Simulation summary

When the germanium interstitial in diamond cubic silicon (Fd$\bar{3}$m) (charge +1, spin 1/2, about C3v symmetry, nucleus: Si with 4 Si at 2.34 to 2.49 Å and 1 Ge at 2.46 Å, 2.46 Å from the atom with the most spin, mean of 3 alike) is calculated with HSE06 (remark: this charge is never the stable one; probably depends on the cell's size; the isotropic part lacks core polarization), the A$_{iso}$(²⁹Si) is -32.4 MHz and the anisotropic ²⁹Si hyperfine constant b (A∥ = a + 2b) is -2.61 MHz.
When a nitrogen–vacancy defect pair ($\mathrm{N_{C}}$–$\mathrm{v_{Si}}$) in 4H-silicon carbide (P6$_3$mc) (4H polytype, charge -2, spin 1/2, on the hexagonal site of C and the quasi-cubic site of Si, about C1 symmetry, nucleus: Si with 4 C at 1.83 to 1.90 Å, 1.83 Å from the atom with the most spin, the higher in isotropic coupling's size of 2 such) is calculated with HSE06 (remark: the isotropic part lacks core polarization), the A$_{iso}$(²⁹Si) is 32.9 MHz and the anisotropic ²⁹Si hyperfine constant b (A∥ = a + 2b) is 0.65 MHz.
When a carbon–oxygen defect pair ($\mathrm{C_{N}}$–$\mathrm{O_{i}}$) in beta-silicon nitride (P6$_3$/m) (charge +2, spin 1/2, on the N site with 3 Si at a mean 1.73 Å, about C1 symmetry, nucleus: Si with 4 N at 1.71 to 1.94 Å, 2.79 Å from the atom with the most spin) is calculated with HSE06 (remark: the isotropic part lacks core polarization), the A$_{iso}$(²⁹Si) is -56.9 MHz and the anisotropic ²⁹Si hyperfine constant b (A∥ = a + 2b) is -4.57 MHz.
When a missing silicon atom in disilicon dinitride oxide (Si$_2$N$_2$O) (Cmc2$_1$) (charge +1, spin 1/2, about C1 symmetry, nucleus: Si with 1 O at 1.64 Å and 3 N at 1.70 to 1.72 Å, 1.64 Å from the atom with the most spin) is calculated with PBEsol on HSE06 geometries (remark: the state is in doubt; the isotropic part lacks core polarization), the A$_{iso}$(²⁹Si) is 36.8 MHz and the anisotropic ²⁹Si hyperfine constant b (A∥ = a + 2b) is -0.81 MHz.
When an arsenic–fluorine defect pair ($\mathrm{As_{Si}}$–$\mathrm{F_{i}}$) in alpha-quartz silica (P3$_2$21) (charge -1, spin 1/2, about C1 symmetry, nucleus: Si with 4 O at 1.60 to 1.63 Å, 3.07 Å from the atom with the most spin) is calculated with DD-PBE0 on HSE06 geometries (remark: this charge is never the stable one; the isotropic part lacks core polarization), the A$_{iso}$(²⁹Si) is -5.85 MHz and the anisotropic ²⁹Si hyperfine constant b (A∥ = a + 2b) is -1.76 MHz.
When the iron interstitial in zinc-blende Si$_{0.5}$Ge$_{0.5}$ (an ordered alloy, charge +1, spin 3/2, about C3v symmetry, nucleus: Si with 4 Ge at 2.40 Å, 4.58 Å from the atom with the most spin, mean of 6 alike) is calculated with PBEsol on HSE06 geometries (remark: the isotropic part lacks core polarization), the A$_{iso}$(²⁹Si) is -1.74 MHz and the anisotropic ²⁹Si hyperfine constant b (A∥ = a + 2b) is -0.37 MHz.